Formula, Space group, System, observed, Method, Remark, Result
NiAs-type NiBi, P63/mmc, -, -, PBEsol, -, magnetization M 0.00 Bohr magnetons per atom
In6Se7, P21/m, -, -, r²SCAN+rVV10, -, bulk modulus B0 42 GPa
Li2SiSe3, Cmc21, -, -, phonons at Γ and the response to a field (r²SCAN), -, total (electronic + ionic) dielectric constant passed to AMSET 7.1; effective POP energy 47 meV
La4Ir2I3, P-3m1, -, -, vdW-DF3-opt2, -, formation energy from the elements -1.16 eV atom⁻¹
PbNiF6, R-3, temperature: 300, -, HSE06, without scattering by spins, "lattice thermal conductivity along the most conductive direction at 300 K from the Boltzmann transport equation with HSE06 5.32 W/(m K); average isotopically pure lattice thermal conductivity at 300 K (BTE, HSE06) 4.24 W/(m K); lattice thermal conductivity along the a axis at 300 K from the Boltzmann transport equation with HSE06 3.69 W/(m K); HSE06-BTE κl ∥ b at 300 K 3.69 W/(m K); lattice thermal conductivity along the c axis at 300 K (BTE, HSE06) 5.32 W/(m K)"
AgCuCdSiS4, I-4, -, -, HSE06, -, calculated band gap 2.12 eV
HfZr3N4, P-3m1, -, -, r2SCAN, -, magnetization M 0.00 Bohr magnetons per atom
Mg2Sn2As3P, C2, -, -, r²SCAN+rVV10, -, ρ_calc 4.21 g/cc; energy relative to competing phases 2 meV atom⁻¹; E_coh 3.31 eV atom⁻¹
LaGaBiSb, C2221, -, -, r2SCAN, -, red-green coordinate a* minus yellow-blue coordinate b* 1.9
HfO2, Pca21, -, "HfO2 (monoclinic, P21/c): band gap 5.8 eV", G0W0 with spin-orbit coupling, -, calculated band gap 6.48 eV
Sc4ZnS2, I4/mmm, -, -, r2SCAN, -, magnetization M 0.00 Bohr magnetons per atom
Ca3RhC4, C2/m, (001) face, -, r2SCAN, -, surface energy γ 0.79 J/m²
V5Ga2C3, R-3m, (0001) face, -, r2SCAN, -, surface energy γ 2.40 J/m²
Cr2Ga, I4/mmm, -, -, r2SCAN, -, cell volume per atom 13.6 Å³ per atom
La3AlTe6, Cmc21, -, -, HSE06+D3, -, formation energy from the elements -1.49 eV atom⁻¹
Nb5Ir, Cmmm, -, -, r2SCAN, -, bulk modulus B0 212 GPa